Q: What does WC give for V_Sn× in AgSnY2 [P4/mmm] (32-atom simulation cell, with respect to the elemental phases) (remark: doubtful: it includes the strain energy of another functional's geometry)?
A: The energy of formation is 2.62 eV.

Task: estimate the PET-MAD-S 1.6 (machine-learned potential) result for W_Ta× in O4TaW [Cm] (36-atom simulation cell, with respect to the elemental phases) (remark: doubtful: it includes the strain energy of another functional's geometry).
Answer: energy of formation 2.06 eV

Task: estimate the HSE06 hybrid DFT result for V_Zn× in PRuSrZn [P4/nmm] (32-atom simulation cell, with respect to the elemental phases) (remark: doubtful: it includes the strain energy of another functional's geometry).
Answer: energy of formation 0.49 eV

Q: What does HSE06 hybrid DFT give for C_i× in Ca4Cu3Zn [Pmm2] (32-atom simulation cell, with respect to the elemental phases) (remark: doubtful: it includes the strain energy of another functional's geometry)?
A: The energy of formation is 1.74 eV.

Q: What does HSE06 hybrid DFT give for a neutral Pt-on-W antisite in WPt5 [R32] (24-atom cell, Pt-rich) (remark: doubtful: it includes the strain energy of another functional's geometry)?
A: The energy of formation is -0.26 eV.

Task: estimate the r²SCAN+rVV10 result for V_Ge× in CoGeTe [Pbca] (24-atom simulation cell, with respect to the elemental phases).
Answer: energy of formation 2.19 eV

Q: What does HSE06 hybrid DFT give for S_i× in S8Sn2TiW [C2/m] (24-atom simulation cell, with respect to the elemental phases) (remark: doubtful: it includes the strain energy of another functional's geometry)?
A: The energy of formation is 2.96 eV.

Task: estimate the BEEF-vdW result for V_N× (next to 2 In, 2 Sc and 2 Y) in In3N8Sc4Y [C2/m] (32-atom simulation cell, with respect to the elemental phases) (remark: doubtful: it includes the strain energy of another functional's geometry).
Answer: energy of formation 2.23 eV

Task: estimate the r2SCAN meta-GGA result for a neutral Zr vacancy (3-fold site) in Hf2Zr3N4 [P-3m1] (36-atom cell, from the pure elements).
Answer: energy of formation 3.51 eV

Task: estimate the DFT-LDA result for V_P× in AlGa3PSb3 [Pmm2] (32-atom simulation cell, with respect to the elemental phases) (remark: doubtful: it includes the strain energy of another functional's geometry).
Answer: energy of formation 3.12 eV

Q: What does HSE06 hybrid DFT give for V_Pt× (site 1 of 3) in Ba2Ge3NiPt4 [P-4m2] (30-atom simulation cell, with respect to the elemental phases) (remark: doubtful: it includes the strain energy of another functional's geometry)?
A: The energy of formation is 1.66 eV.

Task: estimate the PET-MAD-S 1.6 (machine-learned potential) result for V_Li× in layered LiMoO2 [R-3m] (28-atom simulation cell, with respect to the elemental phases) (remark: doubtful: the cells may differ in a second way, such as a distortion that only some of them made, so their differences needn't come from the stated change).
Answer: energy of formation 1.01 eV

Q: What does r²SCAN+rVV10 give for V_Co× in Al2CoCu3Hf2 [P3m1] (32-atom simulation cell, with respect to the elemental phases)?
A: The energy of formation is 1.65 eV.

Q: What does PET-MAD-S 1.6 (machine-learned potential) give for V_Rh× in Au2Nb2Rh [Immm] (35-atom simulation cell, with respect to the elemental phases)?
A: The energy of formation is 2.98 eV.

Task: estimate the HSE06 hybrid DFT result for a neutral As-on-Sb antisite (next to 4 In) in In5Al2As4Sb3 [Cm] (28-atom cell, from the pure elements) (remark: doubtful: it includes the strain energy of another functional's geometry).
Answer: energy of formation -0.38 eV

Task: estimate the r2SCAN meta-GGA result for Al_As× (site 5 of 7) in AlAs7Ga3In3 [P1] (28-atom simulation cell, with respect to the elemental phases).
Answer: energy of formation 2.71 eV

Q: What does r²SCAN+rVV10 give for V_Mo× (site 3 of 3) in Mo3Te8Ti [Pmm2] (24-atom simulation cell, with respect to the elemental phases)?
A: The energy of formation is 2.02 eV.

Q: What does GGA-PBEsol give for V_As× (site 1 of 2) in AsGa3PSb [P3m1] (36-atom simulation cell, with respect to the elemental phases)?
A: The energy of formation is 2.96 eV.

Q: What does SCAN+rVV10 give for In_i× in Al2In3NP4 [Cm] (30-atom simulation cell, with respect to the elemental phases) (remark: doubtful: it includes the strain energy of another functional's geometry)?
A: The energy of formation is 3.30 eV.

Q: What does HSE06 hybrid DFT give for a neutral O interstitial in NiCu5In2 [P4/mmm] (32-atom cell, from the pure elements) (remark: doubtful: it includes the strain energy of another functional's geometry)?
A: The energy of formation is 0.08 eV.

Task: estimate the GGA-PBEsol result for As_In× (site 1 of 2) in AsGa2InN2 [P3m1] (48-atom simulation cell, with respect to the elemental phases) (remark: doubtful).
Answer: energy of formation 2.34 eV

Task: estimate the r2SCAN meta-GGA result for a neutral Mg interstitial in SrMgIrO6 [P312] (27-atom cell, from the pure elements) (remark: doubtful).
Answer: energy of formation -5.67 eV

Q: What does r²SCAN+SOC give for V_Mg× (12-fold site) in Au4Mg6Sr [P-6m2] (33-atom simulation cell, with respect to the elemental phases) (remark: doubtful: it includes the strain energy of another functional's geometry)?
A: The energy of formation is 1.34 eV.

Task: estimate the WC result for Ge_B× in BGeNb2 [P63/mmc] (32-atom simulation cell, with respect to the elemental phases) (remark: doubtful: it includes the strain energy of another functional's geometry).
Answer: energy of formation 2.21 eV

Q: What does DFT-LDA give for P_Ga× in ordered Ga0.5Al0.5P [P2/m] (48-atom simulation cell, with respect to the elemental phases) (remark: doubtful: it includes the strain energy of another functional's geometry)?
A: The energy of formation is 1.87 eV.

Q: What does MS-PBEl give for Pd_Pt× (site 2 of 2) in Ba8Pd2Pt3 [C2/m] (26-atom simulation cell, with respect to the elemental phases) (remark: doubtful: it includes the strain energy of another functional's geometry)?
A: The energy of formation is 0.52 eV.

Q: What does r²SCAN+D3(BJ) give for V_S× (site 3 of 4) in NbS8Ta2W [P-6m2] (36-atom simulation cell, with respect to the elemental phases)?
A: The energy of formation is 3.04 eV.

Q: What does MACE-MPA-0 (machine-learned potential) give for V_Zn× in Cu2Mg3P4Zn2 [P-3m1] (33-atom simulation cell, with respect to the elemental phases)?
A: The energy of formation is 0.25 eV.

Q: What does mBEEF give for Ge_Si× (site 4 of 5) in GeSi11 [P31m] (Si-rich limit, 36-atom supercell) (remark: doubtful: it includes the strain energy of another functional's geometry)?
A: The energy of formation is -0.18 eV.

Task: estimate the GGA-PBEsol result for Mn_Al× (next to 9 Al and 2 Co) in Al12CoMn [Amm2] (42-atom simulation cell, with respect to the elemental phases).
Answer: energy of formation 0.06 eV

Task: estimate the GGA-PBEsol result for V_Cu× (12-fold site) in AgCu5P [P4/mmm] (28-atom simulation cell, with respect to the elemental phases).
Answer: energy of formation 1.04 eV

Task: estimate the HSE06 hybrid DFT result for Ga_Pd× (13-fold site) in ordered PdGa0.25Al0.75 [R3] (32-atom simulation cell, with respect to the elemental phases) (remark: doubtful: it includes the strain energy of another functional's geometry).
Answer: energy of formation 1.69 eV